DFT results

| Crystal | Space group | System | Method | Remark | Magnetic moment [μB per atom] |
|---|---|---|---|---|---|
| Ba₄GaFeSe₂ | No. 6 | - | GGA-PBEsol | - | 0.23 |
| B2 SmTl | - | - | r2SCAN+SOC | - | 2.90 |
| YCo3Ir2 | P6/mmm | - | DFT-LDA | - | 0.72 |
| FeCo₅ | No. 164 | - | HSE | - | 2.16 |
| NdOI | P4/nmm | - | PBEsol+SOC | doubtful: the differences between the cells may be largely numerical noise or rounding | 0.99 |
| CoCuInBi (010) | No. 26 | 5.5 Å thick layer | r²SCAN | - | 0.26 |
| Ti₂VSn₂S₁₀ | No. 12 | - | HSE06+D3(BJ) | - | 0.07 |
| CeHg3 | P63/mmc | - | HSE | - | 0.28 |
| Cs₄RhO₄ | No. 87 | - | GGA-PBEsol | not the ground state | 0.33 |
| Fe₃Pd₅ (110) | No. 123 | 3.8 Å thick layer | r²SCAN | - | 1.47 |
| BaSrLa₂CoTe₂O₁₂ | No. 146 | - | PBEsol+SOC | - | 0.16 |
| LiCe₂O₃H | No. 71 | - | HSE | - | 0.29 |
| Hf₄CrN₄ | No. 87 | - | r²SCAN | - | 0.17 |
| IrNiO4 | I41md | (110) surface, 8.8 Å film | GGA-PBEsol | doubtful | 0.02 |
| WMo₂Co₂ (110) | No. 107 | 4.4 Å thick layer | HSE | - | 0.47 |
| Fe₃In | No. 194 | - | r²SCAN | - | 1.96 |